DFT results

Compound  Symmetry  Case  Theory  Result  lab value
Te1 Zr1  P-6m2  -  r²SCAN+rVV10  D_calc 7.57 g cm⁻³; formation energy ΔE_cp relative to the most competing phases -53 meV/atom; cohesive energy 5.32 eV atom⁻¹; D(E_F) 0.12 per eV per atom  -
Ni1 Zr1  Pm-3m  without spin polarization  r2SCAN  D_calc 7.64 g cm⁻³; cohesive energy 5.49 eV atom⁻¹; D(E_F) 1.011 per eV per atom  Ni1 Zr1 (B33 (CrB type), Cmcm): cohesive energy 5.88 eV per atom